DFT results

HSE06 on r2SCAN geometries gives an O atom (neighbours Zn at 1.94 Å (which has 4 O), In at 2.09 Å (5 O), Zn at 2.10 Å (4 O), In at 2.23 Å (5 O); 2.66 Å from the defect) at interstitial H (charge 0; as H on metal; nearest metals Zn at 1.8 Å, Ga at 3.1 Å, Zn at 3.2 Å, In at 3.2 Å and In at 3.3 Å) in amorphous InGaZnO4 of low density (5.24 g/cm³) (remark: a learned potential made the glass; this form is never the stable one in HSE06) a ¹⁷O isotropic hyperfine coupling constant of -17.1 MHz, a smallest-magnitude principal component of the oxygen-17 hyperfine interaction of -8.3 MHz, a ¹⁷O hyperfine principal value (intermediate in magnitude) of -8.6 MHz and a principal value of A(¹⁷O) with the largest magnitude of -34.4 MHz.

r2SCAN+rVV10 predicts that (cyclopentadienyl)tris(dimethylamido)hafnium adsorbed on a full inhibitor layer of (dimethylamino)trimethylsilane (bound by SiMe3(NMe2) → SiC5H14N* + ½ H2; 2.0 per nm²), less one molecule per cell, on clean (110) facet of W (in-plane cell area 1.48 nm²) has a nearest-neighbor distance from the molecule's C to surface W of 2.13 angstrom, a precursor Hf height relative to the top of the undisturbed layer (highest heavy atom) of -0.5 angstrom and a net Bader charge of the adsorbed molecule of -1.07 e.

transition-state theory on optB88-vdW//r2SCAN+rVV10 gives the reaction MoCp2H2 → MoH(C5H5)2* + H* (MoCp2H2 = bis(cyclopentadienyl)dihydridomolybdenum) at a full inhibitor layer of (dimethylamino)trimethylsilane (bound by SiMe3(NMe2) → SiC5H14N* + ½ H2; 2.0 per nm²), less one molecule per cell, on bare Mo(110) (1.54 nm² cell, gas at 10 Pa) (remark: not checked against measurements; from a constrained structure, not a true saddle; the true top may be higher; with estimated vibrations) a log10 kr (reverse reaction, kr in s⁻¹) at 250 °C of 8.6 and a log10 of the reactive uptake coefficient at 250 °C of 0.0.

PBEsol ΔSCF on r2SCAN+rVV10 geometries gives a B atom (in BF2; bonded to 2 F, and to C of the surface) of reacted BF3 (split into CH3BF2 (with CH3 from the slab, with no bond to the surface) and F (on Si)) on Si(111), with one CH3 on each top Si atom (coverage 0.87 per nm²) (remark: its lab check passed, but had no case like this; other products may be lower; less sure, as electrons probably drifted into a level that the hole pulls down) a BE(B 1s) relative to E_vac of the surface prior to adsorption (single-line experimental calibration) of 198.32 eV.

optB88-vdW//r2SCAN+rVV10 gives the reaction CHO2* → H* + CO2 at a full inhibitor layer of HCOOH (bound by HCOOH → CHO2* + ½ H2; 6.7 per nm²) on clean (111) facet of Cu (in-plane cell area 1.48 nm²) (remark: r2SCAN+rVV10 missed its lab check on layers' densities and losses; other bonds change too) a reaction energy with products adsorbed of 0.03 eV, a reaction energy including product desorption of 0.49 eV and a reaction energy for desorption of the gaseous product of 0.46 eV.

PBEsol predicts that Hf migration by the vacancy mechanism in beta-Ga2O3 (C2/m) (path: the lowest for long-range travel along one line, on Ga's site, paired with a vacancy of Ga, charge -2) (remark: depends on the cell's size; not checked against measurements) has an activation barrier for hopping of 2.50 eV, a pressure derivative of the migration barrier, dE_m/dP of 1.0 Å^3, a dE_m/dε for in-plane biaxial strain, (001) plane (ε > 0 in tension) of 127 meV/% and a strain derivative of the migration barrier for uniaxial stress along [100] (tensile strain positive) of 103 meV/%.

HSE06 ΔSCF on r2SCAN+rVV10 geometries predicts that a C atom (in CH3; bonded to 3 H, and to Al of the surface) of reacted AlMe3 (split into C2H6Al (on Al and O) and CH3 (on Al)) on bare a-Al₂O₃ (adsorbate coverage of 0.90 per nm²) (remark: its lab check passed, but had no case like this; one small patch, and a learned potential made the glass; other products may be lower) has a BE(C 1s) relative to E_vac of the surface prior to adsorption (single-line experimental calibration) of 288.83 eV.

r2SCAN predicts that the Fe_Ti defect in tetragonal perovskite lead(II) titanate has a Bader charge of the Fe atom in charge state +1 of 1.93 e, a Bader charge of the Fe atom in charge state -1 of 1.80 e and a Bader charge of the Fe atom in charge state -2 of 1.56 e.

transition-state theory on ωB97M-V//r2SCAN+rVV10 gives (1-ethyl-1,4-cyclohexadiene)(ethylbenzene)ruthenium adsorbed on a full inhibitor layer of (dimethylamino)trimethylsilane (bound by SiMe3(NMe2) + H* → SiC3H9* + C2H7N; 2.8 per nm²) on amorphous SiO₂ surface bearing 4.1 OH groups per nm² (at a gas pressure of 10 Pa, in a 1.45 nm² simulation cell) (remark: not checked against measurements; crowded by its periodic images; one patch of a glass that a learned potential made; the slab has a lower form; with estimated vibrations) a log10 of the fractional coverage of physisorbed or chemisorbed intact molecules in equilibrium with the gas at 250 °C, not counting reactions of -8.9.

r2SCAN predicts that Ge on Zr's site in monoclinic ZrO2 (P21/c) (charge 0) (remark: such values missed their lab check, which had only other elements) has a defect-induced change in the 3d binding energy of one zirconium atom 3.2 Å from the center of the defect (initial-state model, relative to the perfect crystal) of -0.06 eV, a defect-induced change in the 3d binding energy of one zirconium atom 3.3 Å from the center of the defect (initial-state model, relative to the perfect crystal) of 0.06 eV, a defect-induced change in the 3d binding energy of one zirconium atom 3.4 Å from the center of the defect (initial-state model, relative to the perfect crystal) of 0.00 eV, a defect-induced change in the 3d binding energy of one zirconium atom 3.5 Å from the center of the defect (initial-state model, relative to the perfect crystal) of 0.01 eV, a zirconium 3d initial-state core-level shift (CLS) in binding energy with respect to the pristine crystal, for the one atom with the lower value among 2 inequivalent types 3.6 Å from the center of the defect of -0.21 eV and an initial-state ΔEB(Zr 3d) w.r.t. perfect crystal (one atom at r = 3.6 Å from defect center, higher-valued of 2 site types at this r) of -0.12 eV.

r2SCAN + Boltzmann transport with a constant relaxation time gives Ni₂Ga₃ (P3̄m1, #164) (r²SCAN geometry) (remark: this method missed its lab check on Hall coefficients for a constant mean free path) a normal Hall coefficient at 295 K (low field along a, negative for n-type conduction) of 2.63 ×10⁻¹⁰ m³/C, a 295 K low-field ordinary Hall coefficient (B along c, electrons negative, holes positive) of 3.71 ×10⁻¹⁰ m³/C and a directional mean of the ordinary Hall coefficient for ωcτ ≪ 1 at 295 K (RH < 0 for electrons) of 2.99 ×10⁻¹⁰ m³/C.

RPBE on r2SCAN geometries predicts that Nb on Au's site at the top of the slip by 1/6[11-2] on (111) in Au (Fm-3m) (remark: not checked against measurements) has a ΔE_seg (site adjacent to the fault plane, nearest position, negative = segregation favored) of 0.118 eV and a minimum segregation energy among sites near the fault, negative if attractive of 0.009 eV.

RPBE-D3//r2SCAN+rVV10 predicts that Hf(NMe2)4 adsorbed on aminated monoclinic HfO2(001), with 3.8 bridging NH2 and 3.8 bridging OH per nm² (coverage 0.95 per nm², intact) (remark: not checked against measurements; the surface is metastable, as it has a lower form; at best metastable, as a reacted form is lower in r2SCAN+rVV10) has an adsorption energy (negative if bound) of -1.14 eV.

HSE06 (partly with r2SCAN force constants) + T-matrix and Boltzmann transport predicts that the La_C defect in cubic diamond (carbon) (q = +1, no scattering by free electrons or holes) (remark: the same calculation in r2SCAN missed its lab check on dopants that give free carriers; from a small supercell, whose images affect the defect strongly) has a critical defect concentration for a 10% drop in κL at room temperature of 7.7e+17 cm⁻³ and a critical defect concentration for a 50% drop in κL at room temperature of 1.2e+19 cm⁻³.

harmonic transition-state theory on RPBE//rev-vdW-DF2 predicts that the reaction Ir(EtCp)(cod)* → Ir(cyclo[C(CHCH3)CHCHCHCH])(cod)* + H* on Ir(111) precovered with 5.6 NH per nm² (1.61 nm² cell, cod: 1,5-cyclooctadiene) (remark: the layer has a lower arrangement that the search missed; the layer rearranges into a lower form than its reference; the search may have missed a lower arrangement of the layer; may be too fast, as any rise to the separated fragments isn't counted; the reactant is unbound in this method, so this means little) has a log₁₀ of the forward rate constant kf (s⁻¹) at 200 °C of -1.9, a log₁₀ of the forward rate constant kf (s⁻¹) at 300 °C of 0.7 and a log₁₀ of the forward rate constant kf (s⁻¹) at 400 °C of 2.6.

r2SCAN+rVV10 gives W_6 cluster on 1L-MoSe₂ (lowest-energy structure lying parallel to the surface) a closest W···W contact within the cluster of 2.25 angstrom, a minimum distance to surface Se atoms of 2.49 angstrom, a total Bader charge of the cluster of 1.23 e, a net spin magnetisation of the cluster by Hirshfeld partitioning of 0.4 μ_B and an energy to detach the cluster from the support with its shape held frozen (positive if bound) of 5.36 eV.